{"compound": "gadolinium oxide (Gd2O3)", "space_group": "#206", "system": "calculated at 600 K", "method": "DFT (r2SCAN)", "median free path (heat carriers) [nm]": 57, "median speed (heat carriers) [km/s]": 2.6, "median lifetime (heat carriers) [ps]": 20}
{"compound": "BNOSr", "space_group": "#14", "method": "DFT (r2SCAN)", "highest polar longitudinal frequency [cm-1]": 1345}